Calculated properties

Within LAK, NbWSe4 (Cm) (remark: doubtful: it includes the strain energy of another functional's geometry) is found to have a ΔEf of -0.67 eV/atom.
AgGa3As2Te2 (P-4m2) was studied in PET-MAD-S 1.6 (machine-learned potential), where its ΔEf equals -0.38 eV/atom.
Pb4SSe2Te (R3m) was studied in GGA-PBEsol, where its ΔEf equals -0.50 eV/atom.
ScLiO2 (P63/mmc) was studied in LDA, where its ΔEf equals -3.14 eV/atom.
Mg3HfAu4 (P4/mmm) was studied in HSE, where its ΔEf equals -0.55 eV/atom.
Within r²SCAN, ErLa2O4Cl (P4/mmm) (remark: not the ground state) is found to have a ΔEf of -3.54 eV/atom.
MnCrSi2 (P21) was studied in PET-OMat-S (machine-learned potential), where its ΔEf equals -0.39 eV/atom.
Within r²SCAN, In4AlN3Sb2 (Imm2) is found to have a ΔEf of -0.09 eV/atom.
Zr4PdNi (I422) was studied in HSE, where its ΔEf equals -0.39 eV/atom.
Au3Cu4Si (P4/mmm) was studied in rSCAN (remark: doubtful: it includes the strain energy of another functional's geometry), where its ΔEf equals 0.01 eV/atom.
Pt6Zn3Al2Ga (Cmmm) was studied in vdW-DF (remark: doubtful: it includes the strain energy of another functional's geometry), where its ΔEf equals -0.67 eV/atom.
Ir3Au (R-3m) was studied in r²SCAN, where its ΔEf equals 0.17 eV/atom.